Relaxed structures from a DFT study of Si on Sb's site at the Ga core of the 30° Shockley partial in GaSb (F-43m)

They can include metastable forms and reference structures, such as a clean host or a free molecule. Learned potentials proposed many of the starting structures, and made any amorphous part.

The defect in the dipole's cell (Ga288Sb287Si), relaxed in r2SCAN:
576
Lattice="23.1983 -21.2788 1.0439 21.9976 21.2788 -0.9209 0 0 17.3492" pbc="T T T"
Sb 13.51 10.197 -0.398
Ga 16.037 11.062 -0.254
Ga 31.076 11.063 -0.314
Sb 18.604 6.64 -0.2
Sb 26.132 6.62 -0.167
Ga 21.116 7.512 -0.166
Ga 28.628 7.498 -0.224
Sb 21.084 10.169 -0.181
Sb 28.593 10.152 -0.23
Ga 23.591 11.046 -0.176
Sb 16.062 13.726 -0.23
Ga 18.583 14.599 -0.151
Ga 26.09 14.587 -0.169
Ga 18.674 3.986 -0.127
Ga 26.209 3.965 -0.108
Sb 23.59 13.704 -0.139
Sb 26.117 17.244 -0.089
Sb 18.638 17.259 -0.071
Ga 21.164 18.152 -0.037
Sb 14.019 -0.479 0.15
Ga 23.837 0.429 0.051
Ga 16.463 0.453 0.059
Ga 14.038 -3.143 0.305
Ga 29.092 -3.103 0.252
Sb 34.221 -3.874 0.402
Ga 11.61 -6.827 0.501
Ga 34.225 -6.554 0.523
Sb 11.627 -4.212 0.508
Sb 9.078 -7.583 0.638
Ga 6.605 -3.129 0.769
Ga 36.764 -3.061 0.91
Sb 6.649 -0.45 0.931
Ga 4.212 0.484 1.045
Sb 44.592 -0.459 1.18
Ga 42.112 0.441 1.245
Sb 4.565 3.124 1.304
Sb 36.936 -0.411 1.413
Ga 7.121 3.995 1.373
Sb 7.18 6.656 1.478
Ga 37.317 4.046 1.621
Sb 37.356 6.687 1.661
Ga 9.717 7.509 1.69
Sb 12.359 3.05 1.83
Sb 34.834 3.207 1.827
Ga 32.363 7.56 1.8
Sb 32.342 10.2 1.826
Ga 12.257 11.105 1.752
Ga 14.866 3.983 1.947
Sb 14.808 6.643 1.859
Sb 29.891 6.625 1.934
Sb 17.307 10.181 1.928
Ga 27.341 11.033 1.948
Sb 10.366 -0.672 2.004
Ga 29.958 3.966 1.999
Sb 22.375 6.625 2.012
Ga 17.328 7.521 1.953
Ga 24.878 7.501 2.003
Sb 24.842 10.157 1.989
Ga 19.823 11.056 1.983
Sb 19.836 13.715 2.021
Sb 27.33 13.687 1.981
Ga 22.346 14.596 2.04
Sb 32.524 -0.447 2.13
Sb 19.944 3.093 2.066
Sb 27.47 3.082 2.064
Ga 22.448 3.97 2.077
Sb 22.393 17.255 2.127
Ga 24.901 18.152 2.106
Sb 25.14 -0.456 2.211
Ga 20.101 0.443 2.243
Ga 27.636 0.427 2.165
Ga 22.762 -17.266 2.348
Sb 17.612 -0.447 2.289
Ga 12.735 0.442 2.262
Sb 20.26 -18.171 2.385
Sb 22.833 -14.61 2.432
Ga 25.344 -13.722 2.441
Ga 22.836 -6.641 2.441
Sb 22.779 -3.986 2.37
Ga 17.758 -3.101 2.397
Ga 25.287 -3.11 2.373
Ga 17.849 -13.712 2.497
Sb 17.855 -11.06 2.523
Sb 25.371 -11.064 2.474
Ga 20.353 -10.177 2.475
Ga 27.888 -10.183 2.519
Sb 20.333 -7.522 2.457
Sb 27.884 -7.524 2.492
Ga 15.315 -6.661 2.537
Sb 15.275 -4.006 2.483
Sb 30.362 -3.98 2.477
Ga 32.878 -3.065 2.519
Ga 30.403 -6.64 2.571
Ga 10.335 -3.262 2.614
Sb 32.942 -11.091 2.683
Ga 12.85 -10.223 2.662
Sb 12.835 -7.58 2.693
Sb 35.475 -7.497 2.735
Ga 34.814 0.692 2.664
Ga 7.824 -6.714 2.824
Sb 7.838 -4.07 2.884
Ga 38.008 -6.654 2.978
Ga 8.109 0.457 2.992
Sb 38.06 -3.992 3.063
Ga 40.605 -3.132 3.161
Sb 3.047 -0.458 3.217
Ga 0.572 0.455 3.286
Sb 40.888 -0.476 3.403
Ga 38.418 0.386 3.509
Sb 8.431 3.072 3.528
Sb 38.538 3.079 3.738
Ga 36.113 7.554 3.849
Ga 10.998 3.891 3.922
Sb 10.994 6.58 3.893
Ga 33.632 4.161 3.987
Sb 33.592 6.77 3.98
Ga 13.514 7.507 4.004
Sb 13.515 10.185 3.95
Ga 31.093 11.053 4.02
Sb 18.597 6.633 4.139
Ga 28.64 7.507 4.11
Sb 28.599 10.161 4.106
Ga 16.038 11.063 4.087
Sb 16.057 13.729 4.12
Sb 16.15 3.096 4.161
Sb 31.214 3.081 4.157
Ga 18.667 3.976 4.214
Ga 26.212 3.964 4.229
Sb 26.144 6.621 4.168
Ga 21.109 7.51 4.172
Sb 21.083 10.168 4.155
Ga 23.591 11.049 4.161
Sb 23.6 13.708 4.197
Ga 18.579 14.596 4.195
Ga 26.104 14.594 4.167
Sb 26.15 17.255 4.245
Ga 31.287 0.397 4.313
Sb 23.718 3.085 4.255
Sb 18.635 17.255 4.294
Ga 21.152 18.15 4.313
Sb 28.813 -0.461 4.393
Sb 21.399 -0.45 4.397
Ga 16.294 0.45 4.427
Ga 23.889 0.432 4.374
Sb 23.996 -18.16 4.512
Ga 26.518 -17.258 4.525
Ga 21.52 -3.104 4.532
Sb 13.792 -0.473 4.544
Ga 19.018 -17.275 4.572
Sb 19.084 -14.616 4.648
Sb 26.595 -14.602 4.615
Ga 21.583 -13.724 4.609
Sb 21.601 -11.066 4.641
Ga 24.108 -10.181 4.639
Sb 24.094 -7.525 4.62
Ga 26.607 -6.651 4.648
Ga 19.079 -6.644 4.628
Sb 19.025 -3.99 4.563
Sb 26.553 -3.995 4.569
Ga 14.01 -3.124 4.645
Ga 29.065 -3.106 4.613
Ga 29.12 -13.719 4.68
Sb 29.159 -11.056 4.703
Ga 16.606 -10.183 4.703
Sb 16.585 -7.533 4.691
Sb 14.121 -11.09 4.797
Ga 31.686 -10.173 4.826
Sb 31.701 -7.498 4.77
Ga 11.547 -6.652 4.847
Sb 34.244 -3.88 4.779
Ga 34.224 -6.565 4.87
Sb 11.522 -3.981 4.86
Sb 9.071 -7.576 4.975
Ga 6.663 -3.142 5.1
Ga 36.814 -3.089 5.242
Sb 6.913 -0.475 5.209
Ga 34.896 0.689 5.179
Ga 4.413 0.455 5.336
Sb 44.507 -0.459 5.554
Ga 42.027 0.445 5.639
Sb 4.593 3.113 5.632
Sb 37.183 -0.47 5.697
Ga 7.135 3.986 5.692
Sb 7.191 6.65 5.803
Ga 37.343 4.053 5.922
Sb 37.365 6.692 5.996
Ga 9.723 7.508 6.022
Sb 34.875 3.19 6.08
Ga 12.256 11.107 6.092
Sb 12.32 3.031 6.188
Sb 14.795 6.627 6.207
Ga 32.356 7.57 6.182
Sb 32.34 10.207 6.184
Ga 14.846 3.96 6.295
Ga 29.949 3.968 6.31
Sb 22.377 6.625 6.346
Sb 29.885 6.627 6.276
Ga 17.319 7.51 6.292
Ga 24.88 7.5 6.334
Sb 17.305 10.171 6.266
Sb 24.84 10.155 6.325
Ga 19.822 11.048 6.321
Ga 27.34 11.03 6.285
Sb 27.324 13.682 6.324
Sb 32.75 -0.39 6.421
Sb 19.949 3.093 6.401
Sb 27.462 3.08 6.407
Ga 22.451 3.97 6.412
Sb 19.84 13.708 6.358
Ga 22.35 14.594 6.374
Ga 24.91 18.157 6.433
Ga 20.127 0.443 6.538
Sb 22.402 17.254 6.461
Sb 17.645 -0.452 6.559
Sb 25.104 -0.46 6.58
Ga 27.587 0.425 6.558
Sb 20.245 -18.167 6.73
Ga 22.751 -17.264 6.692
Sb 22.778 -3.987 6.717
Ga 17.759 -3.106 6.719
Ga 25.286 -3.112 6.725
Sb 22.828 -14.608 6.773
Ga 17.856 -13.708 6.83
Ga 25.338 -13.714 6.782
Sb 25.372 -11.056 6.812
Ga 20.355 -10.175 6.816
Sb 20.33 -7.521 6.802
Sb 27.894 -7.513 6.832
Ga 22.833 -6.642 6.784
Sb 15.277 -4.011 6.801
Sb 30.386 -3.958 6.817
Ga 12.568 0.426 6.763
Sb 17.857 -11.057 6.864
Ga 27.891 -10.174 6.861
Ga 15.321 -6.665 6.861
Ga 30.417 -6.623 6.917
Ga 32.907 -3.025 6.887
Sb 32.943 -11.093 7.023
Ga 12.851 -10.227 6.964
Sb 12.839 -7.585 6.958
Sb 35.469 -7.495 7.085
Ga 10.305 -3.257 7.138
Ga 7.818 -6.725 7.168
Ga 37.999 -6.65 7.331
Sb 7.815 -4.085 7.257
Sb 38.038 -3.987 7.439
Ga 40.578 -3.12 7.515
Sb 3.103 -0.451 7.48
Ga 7.937 0.483 7.498
Ga 0.625 0.457 7.566
Sb 10.289 -0.664 7.751
Sb 40.762 -0.456 7.801
Sb 8.392 3.096 7.885
Ga 38.272 0.474 7.957
Sb 38.508 3.135 8.092
Sb 10.983 6.59 8.236
Ga 36.111 7.559 8.185
Ga 10.976 3.904 8.272
Ga 33.643 4.005 8.301
Sb 33.626 6.662 8.305
Ga 13.506 7.518 8.345
Sb 13.508 10.197 8.295
Ga 28.627 7.499 8.45
Sb 28.592 10.152 8.444
Ga 16.038 11.059 8.423
Ga 31.075 11.063 8.36
Sb 16.17 3.091 8.497
Sb 31.184 3.096 8.491
Ga 18.674 3.986 8.548
Sb 18.604 6.64 8.476
Sb 26.131 6.62 8.507
Ga 21.116 7.512 8.509
Sb 21.084 10.168 8.494
Ga 23.591 11.046 8.499
Sb 16.063 13.721 8.456
Sb 23.59 13.704 8.537
Ga 18.583 14.597 8.527
Ga 26.09 14.587 8.506
Ga 31.433 0.446 8.591
Sb 23.711 3.082 8.595
Ga 26.207 3.965 8.569
Sb 26.117 17.244 8.587
Sb 18.638 17.256 8.628
Ga 21.162 18.152 8.647
Sb 21.343 -0.45 8.748
Sb 28.927 -0.454 8.696
Ga 23.835 0.428 8.728
Ga 16.462 0.453 8.733
Sb 24.007 -18.16 8.841
Sb 14.018 -0.479 8.824
Ga 19.013 -17.272 8.919
Ga 26.528 -17.26 8.85
Sb 26.601 -14.604 8.943
Sb 19.006 -3.987 8.902
Sb 26.58 -3.983 8.912
Ga 21.502 -3.104 8.869
Sb 19.08 -14.612 8.989
Ga 21.58 -13.723 8.95
Ga 29.127 -13.728 9.011
Sb 21.606 -11.064 8.98
Sb 29.161 -11.062 9.039
Ga 16.594 -10.187 9.041
Ga 24.113 -10.178 8.979
Sb 16.568 -7.533 9.032
Sb 24.103 -7.521 8.957
Ga 19.064 -6.643 8.967
Ga 26.616 -6.64 8.987
Ga 14.037 -3.143 8.979
Ga 29.106 -3.104 8.971
Sb 14.097 -11.069 9.135
Sb 31.698 -7.494 9.119
Ga 31.684 -10.168 9.164
Ga 11.609 -6.827 9.175
Ga 34.223 -6.554 9.223
Sb 11.627 -4.213 9.181
Sb 34.209 -3.872 9.168
Sb 9.078 -7.583 9.312
Ga 6.605 -3.129 9.444
Ga 36.763 -3.059 9.611
Sb 6.648 -0.45 9.607
Ga 4.211 0.484 9.721
Sb 44.59 -0.459 9.858
Ga 42.111 0.441 9.929
Sb 4.565 3.125 9.98
Ga 7.121 3.997 10.048
Sb 36.933 -0.407 10.092
Sb 7.18 6.658 10.153
Ga 37.314 4.044 10.304
Sb 37.355 6.686 10.338
Ga 9.716 7.513 10.367
Ga 12.248 11.132 10.437
Sb 12.36 3.05 10.505
Sb 34.83 3.207 10.5
Sb 14.809 6.643 10.537
Ga 32.363 7.561 10.473
Sb 32.342 10.201 10.5
Ga 14.866 3.983 10.623
Sb 29.889 6.629 10.608
Ga 17.328 7.522 10.629
Sb 17.307 10.181 10.607
Ga 27.341 11.034 10.622
Sb 10.366 -0.672 10.678
Sb 19.944 3.093 10.741
Sb 27.468 3.081 10.74
Ga 29.954 3.972 10.678
Sb 22.374 6.625 10.687
Ga 24.877 7.502 10.677
Sb 24.842 10.157 10.664
Ga 19.823 11.055 10.659
Sb 19.834 13.714 10.699
Sb 27.33 13.687 10.655
Ga 22.344 14.595 10.716
Sb 32.545 -0.513 10.828
Ga 27.634 0.425 10.848
Ga 22.447 3.97 10.752
Sb 22.396 17.254 10.806
Ga 24.902 18.152 10.782
Sb 25.138 -0.457 10.886
Ga 12.735 0.442 10.937
Ga 20.099 0.443 10.917
Ga 22.76 -17.266 11.025
Sb 22.776 -3.986 11.045
Sb 17.611 -0.447 10.963
Sb 20.258 -18.171 11.062
Sb 22.833 -14.61 11.107
Ga 25.344 -13.721 11.117
Sb 25.373 -11.063 11.149
Ga 20.353 -10.177 11.15
Sb 20.332 -7.522 11.132
Ga 22.835 -6.641 11.116
Ga 17.756 -3.102 11.071
Ga 25.282 -3.11 11.051
Ga 17.848 -13.712 11.173
Sb 17.855 -11.06 11.198
Ga 27.889 -10.178 11.196
Sb 27.888 -7.52 11.169
Ga 15.315 -6.661 11.211
Sb 15.274 -4.006 11.157
Sb 30.429 -3.965 11.173
Ga 12.85 -10.222 11.336
Ga 30.403 -6.622 11.268
Ga 10.336 -3.261 11.288
Ga 34.803 0.695 11.345
Sb 32.942 -11.086 11.362
Sb 12.835 -7.579 11.367
Sb 35.453 -7.468 11.449
Ga 33.006 -3.127 11.425
Ga 7.824 -6.714 11.498
Ga 37.991 -6.643 11.649
Sb 7.84 -4.07 11.558
Ga 8.109 0.458 11.667
Sb 38.019 -3.987 11.78
Ga 40.571 -3.134 11.849
Sb 3.047 -0.458 11.893
Ga 0.572 0.456 11.961
Sb 40.878 -0.478 12.082
Ga 38.402 0.37 12.205
Sb 8.431 3.074 12.202
Sb 38.532 3.069 12.419
Ga 36.112 7.558 12.524
Ga 10.998 3.893 12.597
Sb 10.994 6.583 12.567
Sb 13.512 10.192 12.625
Ga 33.628 4.162 12.661
Sb 33.592 6.772 12.654
Ga 13.513 7.514 12.678
Ga 31.094 11.053 12.694
Sb 16.151 3.094 12.835
Sb 31.213 3.078 12.828
Sb 18.597 6.633 12.814
Sb 26.143 6.622 12.842
Ga 21.11 7.51 12.847
Ga 28.638 7.512 12.784
Sb 21.084 10.168 12.83
Sb 28.599 10.164 12.78
Ga 23.592 11.048 12.836
Ga 16.034 11.073 12.762
Sb 16.045 13.738 12.795
Ga 26.105 14.594 12.841
Sb 23.717 3.085 12.93
Ga 18.667 3.976 12.889
Ga 26.211 3.965 12.903
Sb 23.601 13.708 12.872
Ga 18.569 14.596 12.869
Sb 26.154 17.255 12.919
Ga 23.886 0.433 13.048
Ga 31.298 0.393 12.976
Sb 18.628 17.256 12.967
Ga 21.146 18.15 12.987
Sb 28.821 -0.468 13.065
Sb 21.397 -0.45 13.071
Ga 16.294 0.449 13.102
Sb 23.997 -18.159 13.187
Ga 19.011 -17.279 13.249
Ga 26.519 -17.255 13.2
Sb 19.022 -3.99 13.237
Sb 26.555 -3.995 13.241
Ga 21.516 -3.103 13.205
Sb 13.792 -0.473 13.218
Sb 19.082 -14.619 13.323
Sb 26.599 -14.598 13.289
Ga 21.581 -13.726 13.284
Sb 21.601 -11.067 13.316
Ga 24.107 -10.182 13.313
Sb 24.093 -7.526 13.294
Ga 26.605 -6.65 13.321
Ga 19.079 -6.644 13.302
Ga 14.01 -3.124 13.32
Ga 29.073 -3.119 13.281
Ga 29.123 -13.709 13.355
Sb 29.168 -11.044 13.377
Ga 16.607 -10.182 13.377
Sb 16.585 -7.532 13.366
Sb 31.741 -7.465 13.442
Sb 14.12 -11.087 13.471
Ga 31.694 -10.141 13.5
Ga 11.547 -6.651 13.521
Ga 34.222 -6.345 13.535
Sb 11.523 -3.98 13.535
Si 34.23 -3.889 13.485
Sb 9.072 -7.576 13.65
Ga 6.666 -3.142 13.775
Ga 36.572 -3.151 13.894
Sb 6.915 -0.474 13.883
Ga 34.898 0.694 13.861
Ga 4.415 0.456 14.01
Sb 44.506 -0.459 14.228
Ga 42.023 0.442 14.314
Sb 4.594 3.115 14.305
Sb 37.154 -0.526 14.368
Ga 7.136 3.989 14.366
Sb 7.193 6.653 14.477
Ga 37.342 4.059 14.596
Sb 37.365 6.696 14.67
Ga 9.724 7.515 14.695
Sb 34.875 3.195 14.754
Ga 12.251 11.138 14.755
Sb 12.321 3.031 14.862
Sb 14.796 6.626 14.878
Sb 29.884 6.632 14.948
Ga 32.357 7.57 14.856
Sb 17.304 10.174 14.938
Sb 32.34 10.208 14.859
Ga 14.847 3.959 14.968
Ga 29.948 3.974 14.976
Sb 22.377 6.625 15.021
Ga 17.319 7.512 14.966
Ga 24.88 7.501 15.009
Sb 24.841 10.155 15
Ga 19.821 11.049 14.995
Ga 27.34 11.03 14.961
Sb 19.838 13.708 15.029
Sb 27.325 13.682 14.999
Ga 22.349 14.594 15.047
Sb 32.756 -0.422 15.068
Sb 19.95 3.093 15.076
Sb 27.463 3.082 15.079
Ga 22.452 3.97 15.087
Sb 22.405 17.253 15.131
Ga 24.912 18.157 15.105
Sb 17.645 -0.452 15.234
Ga 20.127 0.443 15.213
Ga 27.588 0.425 15.22
Sb 25.105 -0.459 15.252
Sb 20.245 -18.17 15.403
Ga 22.751 -17.265 15.366
Sb 22.828 -14.608 15.447
Sb 22.774 -3.988 15.389
Ga 17.759 -3.106 15.395
Ga 25.28 -3.112 15.389
Ga 32.98 -3.09 15.374
Ga 12.569 0.426 15.438
Ga 17.856 -13.706 15.505
Ga 25.338 -13.713 15.456
Sb 17.857 -11.056 15.538
Sb 25.373 -11.056 15.485
Ga 20.354 -10.175 15.49
Ga 27.891 -10.171 15.532
Sb 20.33 -7.521 15.476
Sb 27.896 -7.512 15.503
Ga 15.322 -6.665 15.537
Ga 22.832 -6.643 15.457
Sb 15.277 -4.01 15.476
Sb 30.415 -3.949 15.474
Ga 12.85 -10.225 15.638
Sb 12.839 -7.583 15.633
Ga 30.416 -6.612 15.568
Sb 32.946 -11.085 15.691
Sb 35.454 -7.463 15.716
Ga 7.818 -6.725 15.843
Ga 10.306 -3.257 15.813
Sb 7.816 -4.084 15.932
Ga 37.981 -6.632 16.005
Sb 37.996 -3.968 16.058
Ga 40.547 -3.118 16.173
Sb 3.105 -0.451 16.153
Ga 0.628 0.456 16.238
Ga 7.938 0.484 16.172
Sb 10.29 -0.664 16.426
Sb 40.751 -0.454 16.472
Ga 38.25 0.463 16.602
Sb 8.393 3.096 16.558
Sb 38.505 3.126 16.76
Ga 10.976 3.905 16.945
Sb 10.984 6.591 16.907
Ga 36.111 7.561 16.859
Ga 33.645 4.004 16.973
Sb 33.626 6.662 16.981
Ga 13.507 7.518 17.013
Ga 31.428 0.451 17.211
Sb 16.17 3.091 17.171
Sb 31.184 3.1 17.152
Sb 23.713 3.083 17.27
Sb 21.344 -0.45 17.422
Sb 28.924 -0.452 17.36
Sb 24.009 -18.16 17.514
Ga 26.529 -17.26 17.524
Ga 21.503 -3.103 17.543
Ga 19.011 -17.276 17.592
Sb 26.602 -14.603 17.617
Ga 21.579 -13.724 17.624
Sb 24.102 -7.522 17.631
Ga 19.064 -6.642 17.642
Sb 19.007 -3.986 17.577
Sb 26.572 -3.985 17.574
Sb 19.078 -14.616 17.663
Ga 29.128 -13.728 17.684
Sb 21.605 -11.066 17.654
Sb 29.162 -11.062 17.711
Ga 16.594 -10.186 17.716
Ga 24.112 -10.179 17.652
Sb 16.568 -7.533 17.707
Ga 26.616 -6.642 17.654
Sb 14.097 -11.067 17.809
Ga 31.685 -10.168 17.833
Sb 31.7 -7.493 17.774
